According to r2SCAN, CaNi4B [P6/mmm] has an optical reflectivity R at 450 nm of 54 %, an optical reflectivity R at 550 nm of 56 %, an optical reflectivity R at 633 nm of 58 % and an optical reflectivity R at 650 nm of 59 %.
At the r2SCAN level, Nb6VCr [I4/mmm] shows a principal EFG component Vzz at the V site of -0.84 ×10²¹ V/m², a ηQ(V) of 0.00, a magnitude of CQ(V) of 1.05 MHz, a highest-frequency V NQR line of 0.226 MHz, a principal EFG component Vzz at the Cr site of 0.16 ×10²¹ V/m² and a ηQ(Cr) of 0.00.
According to r2SCAN, Ca2Zn5Ga [Cmcm] (remark: metallic, and in good metals electrons carry most of the heat) has a Pugh's ductility index (B/G) of 1.95, a longitudinal wave speed cL of 4.41 km/s, a speed of sound (transverse waves) of 2.43 km/s, an average sound velocity of 2.71 km/s, a θ_Debye of 300 K and an amorphous limit of the lattice thermal conductivity of 0.71 W m-1 K-1.
At the r2SCAN level, La3Rh2Zn2Si4 [Immm] (remark: metallic, and in good metals electrons carry most of the heat) shows a Pugh's ductility index (B/G) of 1.52, a longitudinal wave speed cL of 5.46 km/s, a speed of sound (transverse waves) of 3.23 km/s, an average sound velocity of 3.58 km/s, a θ_Debye of 393 K and an amorphous limit of the lattice thermal conductivity of 0.90 W m-1 K-1.
According to r2SCAN, Th2Al7 [Pbam] has an elastic stiffness constant C44 of 58.3 GPa, an elastic stiffness constant C55 of 65.0 GPa and an elastic stiffness constant C66 of 49.8 GPa.
At the r2SCAN+rVV10 level, HgInBr [P4/nmm] shows a magnitude of CQ(Br) of 16.1 MHz and a highest-frequency Br NQR line of 8.05 MHz.
At the r2SCAN level, Tl3Fe2S4 [Pnma] shows an effective mass of electrons along the crystallographic b axis of 1.6 mₑ, an electron effective mass along a of 2.4 mₑ and an effective electron mass in the c direction of 9.2 mₑ.
At the r2SCAN shifted to the HSE06 gap level, PaO(OH)Se [P21/m] shows a calculated energy difference ΔE (absorption onset minus band gap) of 0.11 eV, a lowest photon energy with direct absorption coefficient α_dir ≥ 10 μm⁻¹ of 1.58 eV, a 589 nm absorption coefficient due to k-conserving transitions of 22 per μm and an ideal solar cell efficiency for a 0.5 μm thick absorber with direct absorption only of 29.8 %.
According to r2SCAN, Pd2AgBi [Fm-3m] has a real part of the dielectric function at 633 nm of 3.4 and an Im(ε) at 633 nm of 10.
According to r2SCAN+rVV10 shifted to the HSE06 gap, ZrSe2Cl12 [Fdd2] has a na(589 nm) of 2.17, a refractive index nb at 589 nm of 2.17 and a nc(589 nm) of 2.21.
At the r2SCAN + spin-orbit coupling level, Nb3Cr3N [Fd-3m] shows a net spin magnetization of 0.08 T.
According to r2SCAN, Th2Mn2Si2C [C2/m] has a density of electronic states at εF of 0.57 per eV per atom.